Simulation summary

Compound; Space group; System; Method; Result
Li2Cu5S5; R-3m, rhombohedral; -; r²SCAN; "mass per unit volume 4.36 g/cm3; energy above the convex hull of competing phases 8 meV atom⁻¹; energy of cohesion 3.70 eV/atom; density of states at the Fermi level 0.51 per eV per atom"
CaGa2Si2As4; R-3m, rhombohedral; -; r²SCAN+rVV10; average volume per atom 22.7 A^3/atom
Zn2WO4; C2/c, monoclinic; -; strained cells' stresses (r²SCAN+U); AMSET input longitudinal modulus 153 GPa
Ca4Pd3Ag (111) surface; Im-3m, cubic; -; r²SCAN; E_surf 0.84 J m⁻²
BaBi2O6; P-31m, trigonal; -; r²SCAN; "mass per unit volume 6.88 g/cm3; energy of cohesion 4.12 eV/atom"
Cd2Ge2AsP3; C2, monoclinic; -; r²SCAN; average volume per atom 23.1 A^3/atom
CH2O2F2·HF; P21, monoclinic; -; BSE on r²SCAN; "C K-edge XLD 29.30 Mb; E_CBM − E_peak for the first C K-edge XANES peak (BSE) 4.7 eV"
TmGa2Te3; Immm, orthorhombic; -; r²SCAN; average volume per atom 28.8 A^3/atom
ZnHfF6; Fm-3m, cubic; -; PBE0; magnetic moment 0.00 μ_B/atom
MgCdSb2; P212121; temperature: 300, bands: hse06, carriers: electrons, doping: 19; phonons at Γ and the response to a field (r²SCAN+rVV10); "AMSET input static dielectric constant ε_0 22.5; effective polar-optical-phonon (POP) energy 15 meV"
Na3Li8Er3O10 (401) surface; C2/c, monoclinic; -; r²SCAN; E_surf 0.96 J m⁻²
Zr6ReOs2; Cmcm, orthorhombic; -; revTPSS; ΔH_f -0.29 eV/atom
MgHg5S6 (100) surface; C2, monoclinic; -; r²SCAN; E_surf 0.28 J m⁻²
Na2AgSb2; C2/m; (20-1) surface; r²SCAN+rVV10; electron work function 3.79 eV
Fe2Ga3N5; C2, monoclinic; -; r²SCAN; average volume per atom 11.4 A^3/atom
BS; C2/m, monoclinic; -; HSE06+D3; ΔH_f -0.51 eV/atom